Within r²SCAN+U, trigonal Mn1 O6 Sn1 Te1 in P321, #150 is found to have a calculated density of 6.10 g/cm^3 and an energy relative to the most stable decomposition products of -8 meV/atom. Within DFT (r2SCAN), tetragonal Ca1 Ga2 Pd5 in I4/mmm, #139 (no spin) is found to have a calculated density of 9.26 g/cm^3 and a N(EF) of 0.346 per eV per atom. γ-Ti3O5 was studied in DFT (r2SCAN), where its calculated density equals 4.35 g/cm^3, its energy relative to the most stable decomposition products equals 7 meV/atom and its N(EF) equals 0.47 per eV per atom. As measured, it has a density of 4.35 g/cm³ (γ, monoclinic, X-ray density). trigonal Mg2 O8 P2 Sr1 in P-3, #147 was studied in DFT (r2SCAN), where its calculated density equals 2.91 g/cm^3, its energy relative to the most stable decomposition products equals 24 meV/atom and its crystal binding energy relative to isolated atoms equals 5.60 eV atom⁻¹. Within DFT (r2SCAN), gamma-TiAl in P4/mmm, #123 is found to have a calculated density of 3.86 g/cm^3, an energy relative to the most stable decomposition products of -22 meV/atom, a crystal binding energy relative to isolated atoms of 4.58 eV atom⁻¹ and a N(EF) of 0.76 per eV per atom. As measured, TiAl (L1_0, P4/mmm) has a density of 3.89 g/cm³ and a cohesive energy of 4.51 eV per atom. trigonal Hg1 O6 Pd1 Se1 in P-31c, #163 was studied in r²SCAN+rVV10, where its calculated density equals 7.51 g/cm^3 and its crystal binding energy relative to isolated atoms equals 3.35 eV atom⁻¹. Within DFT (r2SCAN), hexagonal Al3 Fe1 Si2 Y3 in P-62m, #189 is found to have a calculated density of 4.44 g/cm^3, an energy relative to the most stable decomposition products of 6 meV/atom, a crystal binding energy relative to isolated atoms of 4.78 eV atom⁻¹ and a N(EF) of 0.17 per eV per atom. Within r²SCAN+rVV10, AgZn2GaSe4 in I-42m is found to have a calculated density of 5.53 g/cm^3, an energy relative to the most stable decomposition products of 9 meV/atom and a crystal binding energy relative to isolated atoms of 3.21 eV atom⁻¹. Within DFT (r2SCAN), CrB-type LaGa in Cmcm is found to have a calculated density of 6.17 g/cm^3, an energy relative to the most stable decomposition products of -14 meV/atom, a crystal binding energy relative to isolated atoms of 4.08 eV atom⁻¹ and a N(EF) of 0.65 per eV per atom. monoclinic FeNbO4 in P2/c, #13 was studied in DFT (r2SCAN), where its calculated density equals 5.40 g/cm^3, its energy relative to the most stable decomposition products equals -2 meV/atom and its crystal binding energy relative to isolated atoms equals 6.13 eV atom⁻¹. hexagonal Ag3 Ga1 in P-6m2, #187 was studied in DFT (r2SCAN), where its calculated density equals 9.59 g/cm^3, its energy relative to the most stable decomposition products equals 23 meV/atom, its crystal binding energy relative to isolated atoms equals 2.85 eV atom⁻¹ and its N(EF) equals 0.23 per eV per atom. Within r²SCAN+rVV10, orthorhombic B3 Na1 S5 in Pna2_1, #33 is found to have a calculated density of 2.13 g/cm^3, an energy relative to the most stable decomposition products of 19 meV/atom and a crystal binding energy relative to isolated atoms of 4.61 eV atom⁻¹. Within r²SCAN+rVV10, monoclinic As2 Se3 in C2/m, #12 is found to have a calculated density of 5.31 g/cm^3, an energy relative to the most stable decomposition products of 13 meV/atom and a crystal binding energy relative to isolated atoms of 2.96 eV atom⁻¹. In the lab, As2 Se3 (amorphous) shows a density of 4.55 g/cm³. In the lab, As2 Se3 (phase not stated) shows a cohesive energy of 2.93 eV per atom (heats of formation). Pb2SeS in R-3m was studied in r²SCAN+rVV10, where its calculated density equals 7.91 g/cm^3, its energy relative to the most stable decomposition products equals 4 meV/atom and its crystal binding energy relative to isolated atoms equals 3.66 eV atom⁻¹. Within r²SCAN+rVV10, orthorhombic F3 Sb1 in Ama2, #40 is found to have a calculated density of 4.80 g/cm^3, an energy relative to the most stable decomposition products of -81 meV/atom and a crystal binding energy relative to isolated atoms of 3.84 eV atom⁻¹. In experiments on F3 Sb1 (Ama2), the density is 4.38 g/cm³ and the cohesive energy is 3.66 eV per atom (heats of formation). Within DFT (r2SCAN), K3Co2F7 in I4/mmm is found to have a calculated density of 3.52 g/cm^3, an energy relative to the most stable decomposition products of -1 meV/atom and a crystal binding energy relative to isolated atoms of 4.19 eV atom⁻¹. Within DFT (r2SCAN), cubic F4 Si1 in F-43m, #216 is found to have a calculated density of 1.24 g/cm^3, an energy relative to the most stable decomposition products of 47 meV/atom and a crystal binding energy relative to isolated atoms of 4.97 eV atom⁻¹. Experiment gives F4 Si1 (phase not stated) a density of 2.133 g/cm³ (90 K). Within r²SCAN+rVV10, orthorhombic I2 K4 Se1 in Cmce, #64 is found to have a calculated density of 2.54 g/cm^3 and a crystal binding energy relative to isolated atoms of 2.75 eV atom⁻¹. cubic Ni7 Pd1 in Fm-3m, #225 was studied in DFT (r2SCAN), where its calculated density equals 9.60 g/cm^3, its energy relative to the most stable decomposition products equals 41 meV/atom, its crystal binding energy relative to isolated atoms equals 4.55 eV atom⁻¹ and its N(EF) equals 1.27 per eV per atom. tetragonal Ca1 F6 Mn2 in P4_2/mnm, #136 was studied in r²SCAN+U, where its calculated density equals 3.47 g/cm^3 and its energy relative to the most stable decomposition products equals 32 meV/atom. CsMgH3 in Pmmn was studied in DFT (r2SCAN), where its calculated density equals 3.07 g/cm^3, its energy relative to the most stable decomposition products equals -4 meV/atom and its crystal binding energy relative to isolated atoms equals 2.22 eV atom⁻¹. Within r²SCAN+rVV10, Ag2HgGeSe2S2 in C2 is found to have a calculated density of 6.15 g/cm^3, an energy relative to the most stable decomposition products of 21 meV/atom and a crystal binding energy relative to isolated atoms of 3.09 eV atom⁻¹. cubic Cu3 Mn4 O12 Sr1 in Im-3, #204 was studied in r²SCAN+U, where its calculated density equals 6.01 g/cm^3 and its energy relative to the most stable decomposition products equals 12 meV/atom. Within DFT (r2SCAN), Pr3Ta2N6 in I4/mmm is found to have a calculated density of 8.79 g/cm^3, an energy relative to the most stable decomposition products of -94 meV/atom and a N(EF) of 0.14 per eV per atom.